Computed values

1. Cd2Zn4S3Se3 in Pmm2, No. 25, neutral V_Cd (next to 2 S and 2 Se), 24-atom cell, from the pure elements: LDA (remark: doubtful: it includes the strain energy of another functional's geometry) formation enthalpy 3.61 eV
2. germylpotassium (KGeH3) in Pmn21, No. 31, neutral V_Ge, 40-atom cell, from the pure elements: r²SCAN (remark: doubtful: it includes the strain energy of another functional's geometry) formation enthalpy 1.08 eV
3. Ca6YSe8 in Fm-3m, No. 225: rev-vdW-DF2 average DOS within approximately ±0.4 eV of the Fermi level 0.384 states/eV per atom
4. tetragonal Cu3AsS4, N_S, 1 in 16: r2SCAN+SOC (remark: doubtful: it includes the strain energy of another functional's geometry) substitution energy E_sub 1.93 eV